Relaxed structures from a DFT study of Mo on Si's site at the threading edge (a-type) dislocation in SiC (P63mc)

They can include metastable forms and reference structures, such as a clean host or a free molecule. Learned potentials proposed many of the starting structures, and made any amorphous part.

The defect in the dipole's cell (C240MoSi239, net moment 2 μB), relaxed in r2SCAN:
480
Lattice="13.9724 -16.1839 0.0157 16.7774 16.1839 -0.0009 0 0 10.0766" pbc="T T T"
Si 19.749 -5.748 0.012
Si 3.003 -3.272 0.005
Si 8.899 -3.329 0.009
Si 11.849 -3.198 0.009
Si 24.558 -3.041 0.015
Si 21.299 -2.912 0.025
Si 9.945 -0.522 0.007
Si 12.962 -0.447 0.008
Si 16.022 -0.394 0.015
Si 26.492 -0.399 0.02
Si 4.051 2.108 0.011
Si 7.653 2.1 0.024
Si 10.855 2.243 0.004
Si 9.013 4.915 0.002
Si 16.804 13.045 0
Si 13.736 13.082 -0.002
Si 4.8 -0.775 0.077
Si 7.107 -0.801 0.111
Si 19.176 -0.276 0.087
Si 23.326 -0.283 0.065
C 5.953 -3.475 1.849
C 19.74 2.575 1.834
C 22.645 2.551 1.838
C 14.848 -13.967 1.899
C 13.501 -11.274 1.897
C 16.631 -11.315 1.908
C 10.439 -11.239 1.887
C 9.005 -8.583 1.881
C 12.041 -8.6 1.892
C 15.117 -8.591 1.9
C 18.231 -8.572 1.907
C 21.332 -8.54 1.91
C 7.482 -6.007 1.876
C 10.503 -5.956 1.887
C 13.528 -5.904 1.896
C 16.611 -5.852 1.9
C 19.743 -5.745 1.912
C 22.882 -5.735 1.91
C 8.902 -3.359 1.885
C 3.016 -3.268 1.887
C 11.848 -3.221 1.897
C 14.879 -3.169 1.9
C 18 -3.071 1.904
C 24.585 -3.058 1.908
C 21.304 -2.94 1.901
C 7.285 -0.755 1.939
C 4.669 -0.687 1.926
C 1.83 -0.495 1.875
C 10.029 -0.541 1.887
C 12.971 -0.457 1.893
C 15.988 -0.402 1.902
C 26.522 -0.405 1.906
C 29.585 -0.444 1.899
C 23.428 -0.243 1.937
C 4.112 2.094 1.897
C 7.515 2.06 1.905
C 10.786 2.217 1.895
C 13.892 2.295 1.888
C 25.516 2.334 1.879
C 28.522 2.255 1.891
C 16.878 2.378 1.872
C 5.824 4.814 1.894
C 8.982 4.889 1.902
C 12.108 4.977 1.893
C 15.167 5.031 1.884
C 18.161 5.105 1.873
C 21.186 5.139 1.874
C 24.212 5.053 1.873
C 10.467 7.681 1.894
C 13.563 7.7 1.888
C 16.611 7.716 1.882
C 19.649 7.692 1.876
C 22.724 7.652 1.875
C 21.196 10.215 1.873
C 18.172 10.329 1.882
C 12.046 10.397 1.889
C 15.132 10.378 1.885
C 16.81 13.03 1.887
C 13.751 13.066 1.889
C 19.048 -0.213 1.961
Si 13.213 -14.86 2.526
Si 11.925 -12.158 2.524
Si 15.021 -12.185 2.523
Si 10.504 -9.484 2.523
Si 13.566 -9.494 2.525
Si 16.67 -9.498 2.526
Si 19.79 -9.51 2.526
Si 9.001 -6.853 2.522
Si 5.945 -6.818 2.52
Si 12.028 -6.835 2.524
Si 15.09 -6.79 2.525
Si 18.207 -6.723 2.526
Si 21.319 -6.674 2.528
Si 4.444 -4.252 2.515
Si 7.45 -4.293 2.516
Si 10.417 -4.207 2.523
Si 13.405 -4.12 2.525
Si 16.498 -4.044 2.525
Si 26.114 -3.992 2.533
Si 19.708 -3.861 2.523
Si 22.908 -3.87 2.529
Si 5.968 -1.777 2.511
Si 8.721 -1.614 2.522
Si 3.184 -1.508 2.533
Si 11.567 -1.436 2.521
Si 14.559 -1.38 2.518
Si 17.667 -1.279 2.511
Si 24.858 -1.274 2.534
Si 27.989 -1.342 2.531
Si 5.726 0.964 2.469
Si 9.294 1.183 2.506
Si 2.373 1.252 2.505
Si 12.448 1.32 2.515
Si 15.487 1.381 2.512
Si 26.93 1.364 2.524
Si 18.435 1.503 2.489
Si 23.956 1.482 2.51
Si 21.185 1.722 2.516
Si 4.214 3.911 2.501
Si 7.426 3.896 2.501
Si 10.599 4.022 2.512
Si 13.689 4.088 2.515
Si 16.712 4.149 2.51
Si 25.662 4.09 2.518
Si 22.678 4.25 2.515
Si 19.688 4.275 2.512
Si 8.929 6.727 2.516
Si 12.034 6.783 2.517
Si 15.102 6.808 2.517
Si 18.129 6.838 2.516
Si 21.181 6.849 2.519
Si 24.241 6.777 2.518
Si 19.661 9.414 2.519
Si 10.466 9.511 2.515
Si 13.579 9.49 2.517
Si 16.635 9.471 2.519
Si 18.26 12.078 2.52
Si 15.246 12.15 2.518
Si 17.056 14.805 2.516
Mo 21.358 -0.822 2.72
C 5.952 -1.865 4.328
C 21.17 1.709 4.316
C 13.262 -14.866 4.426
C 11.946 -12.167 4.42
C 15.038 -12.188 4.424
C 10.509 -9.496 4.414
C 13.573 -9.501 4.421
C 16.676 -9.499 4.428
C 19.792 -9.522 4.435
C 9.001 -6.867 4.405
C 5.941 -6.829 4.4
C 12.025 -6.848 4.416
C 15.085 -6.797 4.426
C 18.208 -6.724 4.434
C 21.321 -6.686 4.437
C 4.438 -4.281 4.387
C 7.451 -4.325 4.391
C 10.412 -4.235 4.406
C 13.384 -4.136 4.42
C 16.48 -4.054 4.431
C 26.148 -4.009 4.435
C 22.958 -3.926 4.447
C 19.71 -3.846 4.443
C 8.746 -1.691 4.402
C 3.228 -1.53 4.407
C 11.522 -1.465 4.416
C 14.495 -1.407 4.416
C 28.051 -1.357 4.425
C 17.568 -1.324 4.404
C 24.959 -1.305 4.424
C 5.665 1.05 4.415
C 9.265 1.18 4.423
C 2.411 1.257 4.416
C 12.39 1.308 4.421
C 15.419 1.371 4.417
C 24.001 1.442 4.407
C 26.982 1.351 4.419
C 18.332 1.544 4.399
C 4.217 3.921 4.411
C 7.415 3.869 4.416
C 10.583 4.009 4.416
C 13.666 4.073 4.416
C 16.685 4.144 4.409
C 25.673 4.071 4.414
C 22.68 4.224 4.395
C 19.673 4.255 4.393
C 8.923 6.711 4.419
C 12.03 6.77 4.417
C 15.096 6.798 4.412
C 18.125 6.827 4.401
C 21.177 6.835 4.396
C 24.239 6.766 4.403
C 19.659 9.401 4.398
C 10.476 9.491 4.421
C 13.589 9.478 4.415
C 16.642 9.461 4.406
C 15.275 12.138 4.411
C 18.28 12.066 4.4
C 17.11 14.788 4.411
C 21.87 -1.207 4.48
Si 14.878 -13.973 5.047
Si 10.447 -11.256 5.044
Si 13.512 -11.283 5.044
Si 16.636 -11.319 5.04
Si 9.002 -8.598 5.042
Si 12.041 -8.613 5.043
Si 15.116 -8.599 5.044
Si 18.233 -8.579 5.046
Si 21.331 -8.55 5.048
Si 7.477 -6.028 5.041
Si 10.495 -5.977 5.043
Si 13.516 -5.918 5.044
Si 16.603 -5.861 5.047
Si 22.899 -5.759 5.049
Si 19.751 -5.747 5.046
Si 5.948 -3.521 5.046
Si 8.89 -3.416 5.049
Si 3.041 -3.284 5.034
Si 11.817 -3.241 5.044
Si 14.846 -3.184 5.045
Si 4.784 -0.705 5.002
Si 12.892 -0.47 5.05
Si 26.594 -0.416 5.046
Si 23.528 -0.297 5.035
Si 7.502 2.018 5.039
Si 4.11 2.108 5.022
Si 10.754 2.211 5.04
Si 28.555 2.242 5.047
Si 13.843 2.285 5.044
Si 25.537 2.301 5.049
Si 19.746 2.521 5.033
Si 22.631 2.475 5.027
Si 5.821 4.804 5.031
Si 8.971 4.867 5.028
Si 12.094 4.965 5.035
Si 15.149 5.025 5.039
Si 24.211 5.03 5.04
Si 18.157 5.092 5.038
Si 21.184 5.111 5.027
Si 22.719 7.637 5.038
Si 10.467 7.666 5.034
Si 13.563 7.692 5.036
Si 16.613 7.707 5.037
Si 19.65 7.68 5.036
Si 21.194 10.199 5.039
Si 18.183 10.321 5.035
Si 12.061 10.386 5.037
Si 15.147 10.37 5.037
Si 16.844 13.021 5.036
Si 13.791 13.058 5.035
Si 17.984 -3.086 5.054
Si 24.634 -3.072 5.054
Si 21.392 -2.972 5.071
Si 7.258 -1.013 5.096
Si 9.956 -0.559 5.065
Si 1.909 -0.505 5.057
Si 29.65 -0.453 5.053
Si 15.863 -0.39 5.054
Si 18.664 -0.098 5.105
Si 16.81 2.394 5.054
C 14.867 -13.967 6.942
C 13.506 -11.27 6.933
C 16.629 -11.31 6.936
C 10.444 -11.242 6.929
C 9.007 -8.573 6.922
C 12.041 -8.594 6.93
C 15.116 -8.588 6.937
C 18.233 -8.58 6.944
C 21.333 -8.549 6.947
C 7.483 -5.996 6.915
C 10.494 -5.943 6.925
C 13.52 -5.898 6.934
C 16.61 -5.853 6.943
C 19.746 -5.748 6.946
C 5.949 -3.498 6.907
C 3.036 -3.28 6.904
C 8.867 -3.347 6.915
C 11.813 -3.217 6.927
C 14.857 -3.167 6.935
C 17.997 -3.077 6.947
C 5.127 -0.784 6.876
C 6.767 -0.807 6.89
C 2.032 -0.509 6.939
C 9.804 -0.546 6.942
C 12.869 -0.465 6.935
C 29.675 -0.45 6.941
C 15.909 -0.411 6.936
C 26.598 -0.416 6.938
C 18.945 -0.317 6.893
C 23.555 -0.328 6.916
C 4.109 2.113 6.926
C 7.588 2.091 6.937
C 10.799 2.23 6.936
C 28.545 2.25 6.936
C 13.88 2.293 6.935
C 25.528 2.308 6.932
C 16.871 2.36 6.935
C 19.751 2.569 6.895
C 22.639 2.55 6.89
C 5.832 4.795 6.932
C 8.997 4.901 6.924
C 12.113 4.986 6.928
C 15.168 5.031 6.926
C 18.163 5.114 6.914
C 24.213 5.063 6.916
C 21.185 5.173 6.895
C 10.469 7.684 6.93
C 13.567 7.705 6.927
C 16.614 7.724 6.919
C 19.647 7.709 6.911
C 22.724 7.672 6.913
C 21.194 10.223 6.912
C 18.179 10.337 6.915
C 12.049 10.4 6.931
C 15.142 10.385 6.924
C 16.842 13.033 6.919
C 13.773 13.068 6.925
C 22.876 -5.734 6.95
C 24.59 -3.059 6.951
C 21.299 -2.878 6.966
Si 4.574 -2.493 7.546
Si 22.341 0.855 7.549
Si 21.202 3.48 7.544
Si 16.522 -13.112 7.569
Si 13.359 -13.048 7.568
Si 11.993 -10.366 7.564
Si 15.083 -10.391 7.565
Si 18.229 -10.434 7.567
Si 8.97 -10.308 7.563
Si 7.49 -7.711 7.561
Si 10.523 -7.699 7.563
Si 13.567 -7.69 7.564
Si 16.66 -7.675 7.566
Si 19.774 -7.616 7.568
Si 22.875 -7.586 7.572
Si 5.954 -5.181 7.563
Si 8.96 -5.093 7.567
Si 11.966 -5.002 7.563
Si 15.021 -4.968 7.565
Si 18.13 -4.895 7.567
Si 24.483 -4.86 7.571
Si 21.305 -4.784 7.576
Si 7.337 -2.544 7.569
Si 10.243 -2.328 7.565
Si 13.253 -2.256 7.563
Si 16.326 -2.205 7.567
Si 26.249 -2.188 7.571
Si 19.509 -2.084 7.564
Si 23.069 -2.073 7.581
Si 3.752 0.34 7.567
Si 8.085 0.338 7.587
Si 0.557 0.446 7.56
Si 11.231 0.454 7.571
Si 14.289 0.515 7.573
Si 25.162 0.545 7.576
Si 28.207 0.482 7.572
Si 17.289 0.602 7.59
Si 20.123 0.889 7.554
Si 5.84 2.926 7.57
Si 9.128 3.094 7.559
Si 12.281 3.195 7.562
Si 27.079 3.179 7.567
Si 15.323 3.258 7.569
Si 24.139 3.332 7.555
Si 18.262 3.385 7.557
Si 7.39 5.774 7.554
Si 10.522 5.864 7.555
Si 13.617 5.92 7.558
Si 16.646 5.974 7.558
Si 19.663 5.994 7.556
Si 22.719 5.959 7.557
Si 21.189 8.512 7.558
Si 12.02 8.601 7.556
Si 15.097 8.615 7.557
Si 18.142 8.594 7.556
Si 19.724 11.16 7.556
Si 13.629 11.289 7.555
Si 16.7 11.264 7.555
Si 18.418 13.902 7.555
Si 15.374 13.961 7.554
C 8.961 -10.3 9.443
C 7.493 -7.693 9.441
C 5.959 -5.15 9.434
C 8.978 -5.074 9.449
C 4.518 -2.478 9.428
C 7.396 -2.502 9.436
C 3.563 0.368 9.435
C 8.284 0.376 9.443
C 20.411 0.882 9.44
C 22.041 0.866 9.436
C 24.109 3.339 9.421
C 18.299 3.389 9.42
C 21.204 3.529 9.408
C 16.659 5.979 9.442
C 19.665 6.012 9.434
C 22.723 5.978 9.434
C 21.194 8.525 9.439
C 15.096 8.622 9.449
C 18.138 8.602 9.443
C 19.711 11.166 9.445
C 16.683 11.274 9.449
C 18.368 13.914 9.446
C 15.326 13.97 9.449
C 14.431 -15.725 9.46
C 16.494 -13.102 9.472
C 13.323 -13.036 9.462
C 11.982 -10.355 9.456
C 15.074 -10.382 9.466
C 18.23 -10.435 9.473
C 10.526 -7.689 9.451
C 13.57 -7.677 9.461
C 16.665 -7.667 9.468
C 19.773 -7.606 9.474
C 22.876 -7.581 9.476
C 11.983 -4.984 9.458
C 15.04 -4.952 9.463
C 18.143 -4.879 9.469
C 24.467 -4.852 9.472
C 21.304 -4.781 9.474
C 10.295 -2.303 9.454
C 13.306 -2.238 9.46
C 16.378 -2.186 9.466
C 26.198 -2.18 9.47
C 19.561 -2.064 9.48
C 23.007 -2.075 9.487
C 11.345 0.476 9.452
C 14.393 0.529 9.46
C 28.122 0.493 9.463
C 17.457 0.599 9.468
C 25.028 0.56 9.469
C 5.846 2.885 9.467
C 9.163 3.11 9.466
C 12.326 3.21 9.459
C 27.044 3.193 9.451
C 15.371 3.271 9.45
C 7.392 5.775 9.461
C 10.535 5.875 9.46
C 13.632 5.93 9.453
C 12.018 8.609 9.455
C 13.611 11.297 9.452
Si 14.816 -13.962 10.086
Si 13.486 -11.263 10.084
Si 16.613 -11.305 10.087
Si 10.425 -11.231 10.081
Si 9.001 -8.566 10.08
Si 12.037 -8.586 10.082
Si 15.113 -8.581 10.083
Si 18.233 -8.576 10.085
Si 21.333 -8.541 10.088
Si 7.483 -5.974 10.081
Si 10.503 -5.935 10.082
Si 13.531 -5.886 10.082
Si 16.62 -5.841 10.082
Si 22.875 -5.731 10.09
Si 5.949 -3.435 10.064
Si 14.893 -3.149 10.084
Si 18.03 -3.058 10.084
Si 1.899 -0.497 10.069
Si 29.589 -0.439 10.089
Si 13.94 2.308 10.08
Si 25.471 2.325 10.079
Si 28.493 2.259 10.084
Si 16.941 2.377 10.073
Si 22.584 2.549 10.06
Si 19.821 2.566 10.056
Si 5.832 4.794 10.071
Si 12.134 4.998 10.077
Si 15.191 5.045 10.076
Si 18.188 5.118 10.073
Si 24.196 5.063 10.074
Si 21.19 5.192 10.08
Si 10.475 7.694 10.074
Si 13.571 7.716 10.075
Si 16.619 7.73 10.075
Si 19.652 7.723 10.077
Si 22.728 7.684 10.077
Si 21.198 10.244 10.077
Si 18.168 10.343 10.077
Si 12.039 10.412 10.073
Si 15.13 10.395 10.075

The defect in the dipole's cell (C240MoSi239), relaxed in r2SCAN:
480
Lattice="13.9724 -16.1839 0.0157 16.7774 16.1839 -0.0009 0 0 10.0766" pbc="T T T"
Si 21.334 -8.544 0.014
Si 19.755 -5.745 0.018
Si 22.883 -5.741 0.014
Si 3.007 -3.27 0.005
Si 8.905 -3.332 0.007
Si 11.855 -3.2 0.007
Si 18.044 -3.046 0.01
Si 24.566 -3.047 0.019
Si 21.316 -2.913 0.013
Si 9.95 -0.525 0.007
Si 12.965 -0.447 0.006
Si 16.025 -0.385 0.011
Si 26.491 -0.403 0.018
Si 23.326 -0.282 0.03
Si 4.047 2.109 0.011
Si 7.649 2.097 0.023
Si 10.851 2.241 0.004
Si 9.011 4.911 0.003
Si 16.808 13.046 0
Si 13.741 13.08 -0.001
Si 4.806 -0.773 0.076
Si 7.115 -0.803 0.111
Si 19.16 -0.239 0.067
C 5.959 -3.472 1.848
C 22.571 2.509 1.83
C 19.766 2.566 1.832
C 14.841 -13.965 1.9
C 13.495 -11.273 1.898
C 16.627 -11.311 1.909
C 10.427 -11.246 1.887
C 8.998 -8.593 1.88
C 12.039 -8.603 1.891
C 15.119 -8.586 1.901
C 18.234 -8.567 1.909
C 21.333 -8.544 1.913
C 7.485 -6.008 1.873
C 10.506 -5.963 1.885
C 13.534 -5.903 1.895
C 16.624 -5.839 1.902
C 22.899 -5.763 1.911
C 19.758 -5.735 1.918
C 8.91 -3.366 1.883
C 3.021 -3.263 1.886
C 11.857 -3.225 1.896
C 14.893 -3.163 1.899
C 24.595 -3.062 1.916
C 18.033 -3.04 1.909
C 21.366 -2.972 1.915
C 7.301 -0.762 1.935
C 4.677 -0.681 1.926
C 1.833 -0.493 1.876
C 10.039 -0.547 1.886
C 12.98 -0.457 1.892
C 16.001 -0.389 1.898
C 26.512 -0.408 1.905
C 29.582 -0.443 1.9
C 23.383 -0.258 1.921
C 19.014 -0.077 1.913
C 4.104 2.099 1.897
C 7.505 2.057 1.905
C 10.778 2.212 1.895
C 13.882 2.298 1.884
C 25.494 2.322 1.883
C 28.511 2.252 1.893
C 16.843 2.418 1.866
C 5.819 4.814 1.895
C 8.979 4.884 1.903
C 12.105 4.973 1.892
C 15.158 5.043 1.882
C 24.188 5.029 1.872
C 18.168 5.101 1.87
C 21.182 5.151 1.863
C 10.471 7.669 1.895
C 13.562 7.702 1.888
C 16.614 7.717 1.88
C 19.65 7.697 1.873
C 22.724 7.653 1.871
C 21.2 10.218 1.871
C 18.176 10.333 1.881
C 12.05 10.394 1.892
C 15.136 10.379 1.886
C 16.814 13.033 1.887
C 13.757 13.065 1.89
Si 13.205 -14.859 2.528
Si 11.917 -12.16 2.524
Si 15.016 -12.183 2.524
Si 10.5 -9.489 2.522
Si 13.566 -9.493 2.526
Si 16.671 -9.493 2.528
Si 19.789 -9.511 2.529
Si 9.001 -6.86 2.52
Si 5.948 -6.818 2.517
Si 12.032 -6.837 2.524
Si 15.098 -6.782 2.526
Si 18.215 -6.715 2.531
Si 21.326 -6.684 2.537
Si 7.456 -4.294 2.513
Si 4.449 -4.249 2.513
Si 10.424 -4.213 2.521
Si 13.416 -4.117 2.524
Si 16.518 -4.025 2.527
Si 26.128 -3.996 2.539
Si 5.979 -1.771 2.51
Si 8.732 -1.622 2.52
Si 3.189 -1.503 2.533
Si 11.577 -1.439 2.52
Si 14.574 -1.374 2.514
Si 27.988 -1.343 2.534
Si 17.71 -1.229 2.507
Si 5.709 0.978 2.472
Si 9.286 1.174 2.505
Si 2.367 1.256 2.506
Si 12.442 1.319 2.513
Si 15.479 1.393 2.509
Si 26.916 1.363 2.528
Si 23.911 1.489 2.517
Si 18.402 1.571 2.466
Si 4.208 3.914 2.502
Si 7.421 3.894 2.502
Si 10.595 4.017 2.512
Si 13.686 4.09 2.513
Si 25.646 4.081 2.517
Si 16.701 4.17 2.506
Si 22.636 4.21 2.497
Si 19.709 4.26 2.497
Si 8.93 6.721 2.519
Si 12.037 6.776 2.518
Si 15.101 6.814 2.516
Si 18.135 6.837 2.512
Si 24.23 6.761 2.513
Si 21.181 6.853 2.514
Si 19.664 9.418 2.517
Si 10.48 9.49 2.522
Si 13.584 9.489 2.519
Si 16.64 9.472 2.518
Si 18.266 12.081 2.52
Si 15.253 12.15 2.519
Si 17.057 14.807 2.517
Si 19.723 -3.862 2.55
Si 22.958 -3.943 2.555
Si 24.871 -1.276 2.553
Mo 21.14 1.133 2.563
Si 21.758 -1.263 2.684
C 5.958 -1.861 4.326
C 21.124 1.66 4.323
C 13.256 -14.865 4.427
C 11.94 -12.169 4.42
C 15.034 -12.187 4.424
C 10.506 -9.501 4.413
C 13.574 -9.5 4.421
C 16.676 -9.496 4.43
C 19.792 -9.525 4.438
C 9.002 -6.873 4.403
C 12.03 -6.85 4.415
C 5.944 -6.829 4.398
C 15.093 -6.792 4.426
C 18.216 -6.721 4.438
C 21.327 -6.698 4.443
C 4.443 -4.277 4.385
C 7.456 -4.326 4.389
C 10.419 -4.24 4.404
C 13.394 -4.135 4.419
C 16.496 -4.044 4.433
C 26.158 -4.015 4.439
C 8.756 -1.7 4.401
C 3.234 -1.525 4.407
C 11.529 -1.468 4.414
C 14.504 -1.404 4.411
C 28.058 -1.358 4.428
C 17.591 -1.31 4.396
C 24.978 -1.306 4.432
C 5.654 1.057 4.416
C 9.261 1.174 4.423
C 2.406 1.26 4.417
C 12.386 1.306 4.419
C 26.97 1.346 4.421
C 15.413 1.377 4.413
C 23.971 1.42 4.411
C 18.316 1.565 4.397
C 4.212 3.923 4.412
C 7.412 3.866 4.416
C 10.581 4.004 4.416
C 13.665 4.073 4.414
C 25.662 4.061 4.412
C 16.679 4.155 4.405
C 22.661 4.212 4.381
C 19.674 4.267 4.38
C 8.924 6.704 4.422
C 12.035 6.761 4.418
C 15.097 6.802 4.41
C 18.126 6.833 4.397
C 21.177 6.84 4.391
C 24.234 6.757 4.399
C 19.663 9.405 4.395
C 10.49 9.468 4.426
C 13.595 9.476 4.416
C 16.647 9.464 4.405
C 15.281 12.138 4.411
C 18.285 12.07 4.4
C 17.114 14.79 4.412
C 22.979 -3.987 4.463
C 19.733 -3.842 4.454
C 21.969 -1.294 4.464
Si 14.873 -13.971 5.048
Si 10.439 -11.262 5.043
Si 13.508 -11.283 5.044
Si 16.634 -11.316 5.042
Si 8.998 -8.604 5.039
Si 12.04 -8.615 5.043
Si 15.118 -8.596 5.044
Si 18.235 -8.577 5.048
Si 7.48 -6.03 5.039
Si 10.498 -5.982 5.042
Si 13.521 -5.917 5.044
Si 16.612 -5.855 5.048
Si 5.954 -3.519 5.044
Si 8.898 -3.422 5.047
Si 3.047 -3.28 5.033
Si 11.825 -3.244 5.042
Si 14.856 -3.181 5.044
Si 4.791 -0.699 5.001
Si 12.898 -0.47 5.047
Si 15.868 -0.383 5.047
Si 23.491 -0.361 5.039
Si 26.597 -0.423 5.049
Si 7.495 2.015 5.04
Si 4.104 2.111 5.023
Si 10.749 2.207 5.039
Si 28.546 2.241 5.048
Si 13.837 2.286 5.042
Si 25.519 2.288 5.049
Si 22.618 2.479 5.016
Si 19.715 2.556 5.027
Si 5.818 4.802 5.032
Si 8.969 4.862 5.029
Si 12.093 4.96 5.035
Si 15.145 5.031 5.037
Si 24.199 5.02 5.031
Si 18.153 5.099 5.03
Si 21.18 5.118 5.022
Si 22.719 7.638 5.034
Si 10.474 7.652 5.037
Si 13.565 7.691 5.037
Si 16.615 7.711 5.035
Si 19.651 7.684 5.032
Si 21.198 10.202 5.036
Si 18.187 10.324 5.034
Si 12.067 10.378 5.039
Si 15.152 10.37 5.037
Si 16.849 13.023 5.036
Si 13.796 13.056 5.037
Si 21.332 -8.557 5.051
Si 22.913 -5.789 5.06
Si 19.763 -5.741 5.051
Si 18.008 -3.078 5.052
Si 24.635 -3.084 5.054
Si 21.451 -2.946 5.089
Si 7.27 -1.022 5.097
Si 9.962 -0.563 5.063
Si 1.912 -0.503 5.057
Si 29.653 -0.453 5.054
Si 18.663 -0.081 5.11
Si 16.796 2.407 5.054
C 14.863 -13.967 6.942
C 13.502 -11.271 6.934
C 16.626 -11.308 6.937
C 10.437 -11.247 6.929
C 9.005 -8.578 6.919
C 12.04 -8.596 6.93
C 15.117 -8.586 6.938
C 18.235 -8.579 6.947
C 7.486 -5.997 6.913
C 10.496 -5.946 6.923
C 13.524 -5.897 6.934
C 16.617 -5.848 6.945
C 5.954 -3.497 6.905
C 3.04 -3.277 6.903
C 8.872 -3.35 6.913
C 11.818 -3.219 6.926
C 14.865 -3.164 6.934
C 18.009 -3.069 6.948
C 5.132 -0.783 6.875
C 6.773 -0.807 6.888
C 2.034 -0.508 6.939
C 9.808 -0.55 6.94
C 12.872 -0.466 6.932
C 29.676 -0.45 6.943
C 15.91 -0.409 6.928
C 26.599 -0.419 6.941
C 18.942 -0.307 6.894
C 23.559 -0.338 6.924
C 4.105 2.114 6.927
C 7.585 2.089 6.937
C 10.796 2.228 6.935
C 28.539 2.247 6.937
C 13.876 2.294 6.932
C 25.517 2.301 6.933
C 16.862 2.371 6.932
C 22.622 2.546 6.875
C 19.745 2.58 6.882
C 5.83 4.794 6.934
C 8.995 4.898 6.925
C 12.111 4.983 6.928
C 15.165 5.035 6.924
C 18.161 5.12 6.907
C 24.204 5.056 6.909
C 21.182 5.179 6.887
C 10.471 7.677 6.933
C 13.567 7.705 6.927
C 16.615 7.727 6.917
C 19.647 7.714 6.907
C 22.724 7.674 6.909
C 21.197 10.226 6.909
C 18.181 10.34 6.914
C 12.053 10.396 6.934
C 15.145 10.386 6.924
C 16.845 13.035 6.92
C 13.777 13.066 6.927
C 21.334 -8.554 6.951
C 19.754 -5.747 6.953
C 22.883 -5.748 6.961
C 24.595 -3.066 6.954
C 21.315 -2.891 6.986
Si 4.579 -2.491 7.545
Si 22.335 0.846 7.533
Si 20.119 0.901 7.54
Si 24.127 3.326 7.549
Si 21.195 3.488 7.537
Si 16.518 -13.111 7.57
Si 13.353 -13.049 7.568
Si 11.988 -10.369 7.564
Si 15.081 -10.39 7.566
Si 18.227 -10.433 7.569
Si 8.962 -10.314 7.56
Si 7.489 -7.711 7.559
Si 10.522 -7.703 7.562
Si 13.567 -7.69 7.564
Si 16.663 -7.671 7.567
Si 19.777 -7.615 7.571
Si 5.957 -5.18 7.561
Si 8.964 -5.095 7.565
Si 11.969 -5.005 7.562
Si 15.026 -4.966 7.565
Si 18.139 -4.889 7.569
Si 24.486 -4.866 7.574
Si 21.315 -4.784 7.583
Si 7.343 -2.546 7.568
Si 10.248 -2.331 7.563
Si 13.259 -2.257 7.562
Si 16.335 -2.201 7.565
Si 26.251 -2.192 7.571
Si 19.526 -2.079 7.563
Si 23.073 -2.081 7.58
Si 3.755 0.341 7.566
Si 8.089 0.337 7.586
Si 0.557 0.446 7.561
Si 11.233 0.452 7.57
Si 14.289 0.516 7.57
Si 25.155 0.535 7.573
Si 28.205 0.479 7.572
Si 17.28 0.613 7.581
Si 5.837 2.926 7.57
Si 9.125 3.091 7.559
Si 12.277 3.193 7.561
Si 27.07 3.173 7.567
Si 15.315 3.264 7.567
Si 18.255 3.394 7.555
Si 7.388 5.771 7.556
Si 10.521 5.859 7.557
Si 13.614 5.92 7.557
Si 16.644 5.977 7.555
Si 19.66 5.999 7.551
Si 22.716 5.96 7.553
Si 21.189 8.514 7.555
Si 8.906 8.59 7.561
Si 12.02 8.597 7.558
Si 15.098 8.615 7.556
Si 18.143 8.597 7.554
Si 19.728 11.162 7.554
Si 13.632 11.287 7.557
Si 16.702 11.266 7.555
Si 18.421 13.903 7.555
Si 15.377 13.961 7.555
C 8.952 -10.306 9.441
C 7.493 -7.694 9.438
C 10.524 -7.693 9.45
C 5.962 -5.149 9.432
C 8.982 -5.077 9.447
C 4.522 -2.476 9.428
C 7.401 -2.503 9.433
C 3.565 0.369 9.435
C 8.289 0.376 9.442
C 17.446 0.612 9.449
C 20.408 0.898 9.42
C 22.035 0.867 9.422
C 15.362 3.278 9.446
C 24.096 3.332 9.417
C 18.297 3.394 9.417
C 21.198 3.537 9.394
C 16.657 5.982 9.44
C 19.662 6.018 9.428
C 22.72 5.98 9.428
C 21.194 8.527 9.435
C 15.095 8.622 9.449
C 18.138 8.606 9.441
C 19.714 11.169 9.443
C 16.685 11.276 9.448
C 18.371 13.915 9.446
C 14.431 -15.725 9.461
C 16.489 -13.101 9.473
C 13.316 -13.038 9.463
C 11.976 -10.359 9.456
C 15.071 -10.381 9.467
C 18.228 -10.433 9.475
C 13.57 -7.678 9.461
C 16.667 -7.662 9.47
C 19.776 -7.604 9.478
C 22.877 -7.588 9.479
C 11.986 -4.987 9.457
C 15.045 -4.949 9.463
C 18.152 -4.871 9.473
C 24.472 -4.856 9.476
C 21.313 -4.781 9.487
C 10.3 -2.305 9.452
C 13.312 -2.238 9.459
C 16.388 -2.18 9.465
C 26.201 -2.184 9.472
C 23.016 -2.079 9.49
C 19.576 -2.049 9.49
C 11.347 0.474 9.451
C 14.393 0.532 9.457
C 28.12 0.49 9.465
C 25.022 0.552 9.47
C 5.843 2.885 9.468
C 9.159 3.107 9.466
C 12.321 3.209 9.457
C 27.033 3.187 9.452
C 7.39 5.773 9.463
C 10.533 5.87 9.461
C 13.628 5.931 9.451
C 12.018 8.607 9.457
C 13.614 11.296 9.453
C 15.328 13.97 9.45
Si 14.811 -13.961 10.087
Si 13.482 -11.263 10.084
Si 16.61 -11.303 10.088
Si 10.417 -11.236 10.08
Si 8.997 -8.571 10.078
Si 12.035 -8.588 10.081
Si 15.113 -8.578 10.084
Si 18.234 -8.573 10.087
Si 7.486 -5.975 10.078
Si 10.505 -5.939 10.081
Si 13.535 -5.885 10.082
Si 16.627 -5.835 10.084
Si 5.954 -3.433 10.063
Si 14.902 -3.146 10.082
Si 1.901 -0.496 10.069
Si 29.589 -0.44 10.09
Si 13.935 2.31 10.077
Si 25.457 2.32 10.08
Si 28.486 2.256 10.085
Si 16.932 2.389 10.067
Si 19.823 2.577 10.064
Si 22.565 2.55 10.063
Si 5.83 4.794 10.072
Si 12.131 4.996 10.077
Si 15.186 5.05 10.074
Si 18.187 5.122 10.071
Si 24.186 5.056 10.072
Si 21.186 5.197 10.072
Si 10.477 7.687 10.076
Si 13.57 7.716 10.075
Si 16.619 7.732 10.074
Si 19.652 7.727 10.074
Si 22.728 7.685 10.073
Si 21.201 10.246 10.075
Si 18.171 10.345 10.075
Si 12.043 10.409 10.076
Si 15.133 10.395 10.075
